crystal; space group; functional; remark; formation energy [eV atom⁻¹]
orthorhombic Ag4Fe2O5; Fddd; PBE+U; -; -0.81
hexagonal Al2SeS; P-6m2; PBE+D4; -; -0.78
orthorhombic La3MnNi3; Cmcm; DFT (PBE); -; -0.22
orthorhombic NbReB; Fmmm; DFT-LDA; doubtful: it includes the strain energy of another functional's geometry; -0.38